Computed values

dissociation of adsorbed SiBrI3 into SiBrI2* and I* on Si-terminated C54 TiSi2(111); harmonic transition-state theory on rev-vdW-DF2 (remark: this method missed its lab check on barriers); log10 of the forward rate constant in s⁻¹ at 200 °C: 11.8; log10 of the forward rate constant in s⁻¹ at 300 °C: 12.0; log10 of the forward rate constant in s⁻¹ at 400 °C: 12.1; common logarithm of the rate constant of the back reaction in s⁻¹ per site, at 300 °C and unit coverages: 0.6; log10 of the fraction of gas-phase collisions with the surface that lead to reaction at 300 °C: -0.1